DFT results

Within r2SCAN+U, FeBiO4 in I41md is found to have a theoretical band gap of 0.21 eV. A H_i center in CsOH·3H2O in P21/c (under the most favorable growth conditions for the defect) was studied in r2SCAN+rVV10 with HSE06 band edges, where its formation energy with Fermi level in mid gap equals 0.44 eV. Cl on O's site in Bi2(SeO3)2(SeO4) in C2/c (site 8f at 0.21 0.4 0.02) was studied in r2SCAN with HSE06 band edges, where its zero phonon line (electron capture at charge +1) equals 2.51 eV, its relaxation energy (electron capture at charge +1) equals 1.54 eV, its mean phonon energy (electron capture at charge +1) equals 39 meV, its classical barrier to nonradiative capture (electron capture at charge +1) equals 0.15 eV, its emission peak if radiative (electron capture at charge +1) equals 0.97 eV and its emission width at 300 K (electron capture at charge +1) equals 0.72 eV. Within HSE, the (110) surface of Ba5Ir2O10 in C2221 (ending in half a plane of Ba4O2 over O, from the bulk band edges) is found to have an ionization energy of 4.25 eV. A neutral O vacancy in AsPO5 in P212121 (site 4a at 0.09 0.82 0.04, O-rich) was studied in r²SCAN, where its unrelaxed formation energy equals 3.37 eV and its change of net moment equals 0.0 μB. The (20-1) surface of YVOSe2 in C2/m (ending in half a plane of V over Se) was studied in r²SCAN, where its moment within spheres of topmost atoms (V) equals 0.81 μB. Within r2SCAN+rVV10, Ca7LaN3 in P3m1 is found to have a theoretical band gap of 0.00 eV. A self-trapped electron in CaC2O4 in Pmna was studied in r²SCAN (remark: the carrier may be free), where its trapping energy equals 1.24 eV, its level below conduction band equals 2.54 eV and its distortion energy equals 1.30 eV. The (20-1) face of Nb2MnTe6 in C2/m (Te-terminated, with 2 Te beneath) was studied in r2SCAN+rVV10, where its cleavage energy equals 28.7 meV/Å² and its tensile surface stress averaged over directions equals 0.7 N/m. Within r2SCAN+rVV10 with HSE06 band edges, a Li_Zn center in Zn4CdTe4S in Imm2 (4d site at (0, 0.41, 0.05)) is found to have a transition level above valence band (0/-1) of 0.05 eV and a transition level below conduction band (0/-1) of 1.97 eV. The (V_Se + V_Se) complex in 2H-WSe2 was studied in r²SCAN, where its transition level above valence band (0/-1) equals 0.89 eV. A H_i center in W3ZrFr2O12 in C2 (under the most favorable growth conditions for the defect) was studied in r2SCAN with HSE06 band edges (remark: further charges may be stable), where its formation energy with Fermi level in mid gap equals -0.08 eV. Within r²SCAN, a neutral V_O center in RbGe3TaO9 in P-6c2 (6k site at (0.4, 0.26, 0.25), O-rich conditions) is found to have a defect formation energy of 3.64 eV. Within HSE, the (010) surface of CaGa2S4 in Fddd (ending in S over 2 Ca, from the bulk band edges) is found to have an ionization energy of 6.23 eV. Within r2SCAN+rVV10 with HSE06 band edges, W vacancy in W2SeS3 in Pm (site 1b at 0.49 0.5 1.0) (remark: further charges may be stable) is found to have a unpaired electrons (charge 0) of 0.00, a unpaired electrons (charge -1) of 1, a unpaired electrons (charge -2) of 0.00 and a unpaired electrons (charge -3) of 1. A Se_Sb center in half-Heusler PtScSb was studied in HSE (remark: further charges may be stable), where its transition level above valence band (+1/0) equals 0.90 eV and its transition level below conduction band (+1/0) equals 0.04 eV.